Simulation summary

Task: estimate the PBEsol+DMFT at 600 K with a fixed double counting, paramagnetic result for trirutile Ta2VO6 (double counting: fixed, bands: pbesol, kelvin: 600).
Answer: DMFT gap in the paramagnetic phase 1.5 eV, maximum persistent local moment μ_loc (one Cartesian component, paramagnetic DMFT) 2.86 μB and maximum instantaneous local moment along a single axis (DMFT) 2.95 μB

Task: estimate the DFT (r2SCAN) result for perovskite CaPbO3.
Answer: modulus of rigidity (G) 58 GPa and modulus of elasticity in tension 151 GPa

Task: estimate the DFT (r2SCAN) result for TaSi2 in Fddd, no. 70 (non-spin-polarized).
Answer: density ρ 9.01 g/cc, cohesive energy 6.19 eV per atom and density of states at the Fermi level 0.231 per eV per atom
In the lab, TaSi2 (C40, P6222) shows a density of 9140 kg/m³.

Q: What does DFT (r2SCAN) give for K3NaAg4(NO3)4F4 in Pm?
A: The decomposition energy (negative if stable) is 40 meV per atom.

Task: estimate the r²SCAN+rVV10 result for Ga3CrTe6 in P21/m (remark: the magnetic order is undecided).
Answer: total magnetic moment per atom 0.30 Bohr magnetons per atom

Task: estimate the DFT (r2SCAN) result for YFeSiH in P4/nmm, no. 129.
Answer: bulk modulus B 95 GPa

Task: estimate the r²SCAN+rVV10 result for NiTe in P4/nmm, no. 129.
Answer: E_form -0.16 eV per atom
In experiments on NiTe (NiAs type, P63/mmc), the formation enthalpy is -37.6 kJ/mol (298 K).

Task: estimate the DFT (r2SCAN) result for Nb12Mn3Fe in Fm-3, no. 202 (element: Fe).
Answer: site-to-site spread in ⁵⁷Fe isomer shift (δ_max − δ_min) 0.00 mm/s and line separation of the ⁵⁷Fe quadrupole doublet 0.00 mm/s